Simulation summary

When a Cl atom (in C3H7Cl2Si; bonded to Si, and to Hf of the surface) of reacted Si(nPr)Cl3 (split into C3H7Cl2Si (on Hf and O) and Cl (on Hf)) on hydroxylated (-111) face of monoclinic-phase HfO2 bearing 2.3 terminal and 2.3 bridging OH groups per square nanometer (surface coverage 0.76 nm⁻²) is calculated with PBEsol ΔSCF on r2SCAN+rVV10 geometries (remark: its lab check passed, but had no case like this; other products may be lower), the E_B(Cl 2p3/2) (adsorbate-free surface E_vac = 0, calibrated to one experimental line) is 204.98 eV.